SevenNet-0 (machine-learned potential) run on Sb2Se2Te, sheet, +3% biaxial strain in its plane finished: energy relative to the unstrained cell = 8.710 meV/atom, mean in-plane stress, positive in tension = 1.449 N/m
DFT-PBEsol run on SnGeSi₂O₈ (space group Pm, #6), (100)-plane biaxial strain: -2.25% finished: energy relative to the unstrained cell = 13.04 meV/atom, mean in-plane stress, positive in tension = -9.655 GPa
MACE-MPA-0 (machine-learned potential) run on cubic ReO3 (space group Pm-3m), +2% uniaxial strain along [001] finished: energy relative to the unstrained cell = 9.298 meV/atom, uniaxial stress, positive in tension = 10.63 GPa
EAM (force field) run on Ni₂Al (space group P3̄m1, #164), +1.5% strain applied along the [112̄0] axis finished: energy relative to the unstrained cell = 1.154 meV/atom, uniaxial stress, positive in tension = 2.332 GPa
DFT-PBEsol run on Ga3AlSb4 (space group P3m1), +0.75% shear strain between [1-100] and [11-20] finished: energy relative to the unstrained cell = 0.277 meV/atom, shear stress = 0.231 GPa
PET-OMat-S (machine-learned potential) run on CuGaSSe (space group Cc), +1.5% biaxial strain in the (001) plane finished: energy relative to the unstrained cell = 2.413 meV/atom, mean in-plane stress, positive in tension = 1.206 GPa
DFT-PBEsol run on Si (space group C2/m, #12), +3.6% strain applied along the [100] axis finished: energy relative to the unstrained cell = 9.654 meV/atom, uniaxial stress, positive in tension = 4.230 GPa
DFT-PBE run on SnOS (space group P213), +1% uniaxial strain along [110] finished: energy relative to the unstrained cell = 0.200 meV/atom, uniaxial stress, positive in tension = 0.350 GPa